Computed values

* cation-codoped polar orthorhombic HfO2 containing La (12.5% of cation sites) and Nb (12.5% of cation sites), stress-free, one quasi-random Hf24La4Nb4O64 cell: r²SCAN+rVV10 mean Born effective charge of La 4.32 e, mean Born effective charge of Hf 5.27 e, mean Born effective charge of Nb 6.20 e, mean Born effective charge of O -2.63 e
* tetragonal (P42/nmc) ZrO2 with La on 6.25% of the cation sites, Si on 3.12% of the cation sites and compensating vacancies on 1.56% of the O sites, stress-free, one quasi-random Zr29La2SiO63 cell: r²SCAN+rVV10 mean Born effective charge of La 4.25 e, mean Born effective charge of Zr 5.39 e, mean Born effective charge of Si 3.77 e, mean Born effective charge of O -2.68 e
* polar orthorhombic (Pca21) Hf0.5Zr0.5O2 with La on 3.12% of the cation sites, Ga on 3.12% of the cation sites and compensating vacancies on 1.56% of the O sites, stress-free, one quasi-random Hf15Zr15LaGaO63 cell: r²SCAN+rVV10 mean Born effective charge of La 4.24 e, mean Born effective charge of Hf 5.22 e, mean Born effective charge of Zr 5.31 e, mean Born effective charge of Ga 3.51 e, mean Born effective charge of O -2.63 e
* polar orthorhombic ZrO2 (space group 29) with cation-site La at 6.25% and compensating O vacancies on 1.56% of the O sublattice, (001) film at 0% biaxial strain, one quasi-random Zr30La2O63 cell: r²SCAN+rVV10 mean Born effective charge of La 4.32 e, mean Born effective charge of Zr 5.35 e, mean Born effective charge of O -2.68 e
* Pca2₁ ZrO2 with 12.5% La on cation sites and 6.25% F on anion sites, stress-free, one quasi-random Zr28La4O60F4 cell: r²SCAN+rVV10 mean Born effective charge of La 4.30 e, mean Born effective charge of Zr 5.31 e, mean Born effective charge of O -2.66 e, mean Born effective charge of F -1.56 e
* La–Si co-doped polar o-phase HfO2 (Pca2_1) with La on 6.25% and Si on 3.12% of cation sites, compensated by vacancies on 1.56% of O sites, stress-free, one quasi-random Hf29La2SiO63 cell: r²SCAN+rVV10 (remark: a more distorted form of the stress-free polar phase is lower) mean Born effective charge of La 4.30 e, mean Born effective charge of Hf 5.17 e, mean Born effective charge of Si 3.81 e, mean Born effective charge of O -2.58 e
* monoclinic (P21/c) Hf0.5Zr0.5O2 with La on 6.25% of the cation sites and Ta on 6.25% of the cation sites, clamped to the polar phase's (001) plane at 0% biaxial strain, in its own lowest orientation, one quasi-random Hf14Zr14La2Ta2O64 cell: r²SCAN+rVV10 mean Born effective charge of La 4.34 e, mean Born effective charge of Hf 5.20 e, mean Born effective charge of Zr 5.29 e, mean Born effective charge of Ta 6.28 e, mean Born effective charge of O -2.63 e
* La-doped monoclinic HfO2 (P21/c) with La on 12.5% of cation sites and charge-compensating vacancies on 3.12% of O sites, clamped to the polar phase's (001) plane at -2% biaxial strain, in its own lowest orientation, one quasi-random Hf28La4O62 cell: r²SCAN+rVV10 mean Born effective charge of La 4.29 e, mean Born effective charge of Hf 5.10 e, mean Born effective charge of O -2.58 e
* monoclinic (P21/c) ZrO2 with La on 6.25% of the cation sites, compensating vacancies on 1.56% of the O sites and uncompensated vacancies on 1.56% of the O sites, stress-free, one quasi-random Zr30La2O62 cell: r²SCAN+rVV10 (remark: the gap is narrow, which makes responses unsure) mean Born effective charge of La 4.03 e, mean Born effective charge of Zr 5.25 e, mean Born effective charge of O -2.67 e
* La,Si-codoped t-Hf0.5Zr0.5O2 (P42/nmc) with 6.25% La and 3.12% Si on the cation sublattice and 1.56% of O sites vacant for charge compensation, stress-free, one quasi-random Zr15Hf14La2SiO63 cell: r²SCAN+rVV10 (remark: the tetragonal cell is distorted, and is tetragonal only on average) mean Born effective charge of La 4.25 e, mean Born effective charge of Hf 5.26 e, mean Born effective charge of Zr 5.35 e, mean Born effective charge of Si 3.77 e, mean Born effective charge of O -2.64 e
* polar orthorhombic (Pca21) ZrO2 with La on 12.5% of the cation sites and compensating vacancies on 3.12% of the O sites, with the dopants clustered on neighbouring sites, stress-free, Zr28La4O62 cell: r²SCAN+rVV10 (remark: the polar phase is strongly distorted) mean Born effective charge of La 4.27 e, mean Born effective charge of Zr 5.35 e, mean Born effective charge of O -2.69 e
* La-doped monoclinic HfO2 (P21/c) with La on 6.25% of cation sites and charge-compensating vacancies on 1.56% of O sites, clamped to the polar phase's (001) plane at -3% biaxial strain, in its own lowest orientation, one quasi-random Hf30La2O63 cell: r²SCAN+rVV10 mean Born effective charge of La 4.34 e, mean Born effective charge of Hf 5.13 e, mean Born effective charge of O -2.58 e
* Pca2₁ Hf0.5Zr0.5O2 with 3.12% La on cation sites and 1.56% F on anion sites, stress-free, one quasi-random Zr16Hf15LaO63F cell: r²SCAN+rVV10 mean Born effective charge of La 4.31 e, mean Born effective charge of Hf 5.24 e, mean Born effective charge of Zr 5.32 e, mean Born effective charge of O -2.64 e, mean Born effective charge of F -1.62 e
* polar orthorhombic (Pca21) Hf0.5Zr0.5O2 with La on 18.8% of the cation sites and compensating vacancies on 4.69% of the O sites, stress-free, one quasi-random Hf13Zr13La6O61 cell: r²SCAN+rVV10 (remark: the polar phase is strongly distorted) mean Born effective charge of La 4.24 e, mean Born effective charge of Hf 5.19 e, mean Born effective charge of Zr 5.24 e, mean Born effective charge of O -2.64 e
* tetragonal P42/nmc ZrO2 co-doped with La on 6.25% of cation sites and F on 3.12% of anion sites, stress-free, one quasi-random Zr30La2O62F2 cell: r²SCAN+rVV10 mean Born effective charge of La 4.25 e, mean Born effective charge of Zr 5.41 e, mean Born effective charge of O -2.71 e, mean Born effective charge of F -1.58 e
* P42/nmc tetragonal Hf0.5Zr0.5O2, La on 6.25% of cation sites, compensating O vacancies on 1.56% of O sites, clamped to the polar phase's (001) plane at -3% biaxial strain, in its own lowest orientation, one quasi-random Hf15Zr15La2O63 cell: r²SCAN+rVV10 (remark: the tetragonal cell is distorted, and is tetragonal only on average) mean Born effective charge of La 4.28 e, mean Born effective charge of Hf 5.26 e, mean Born effective charge of Zr 5.36 e, mean Born effective charge of O -2.66 e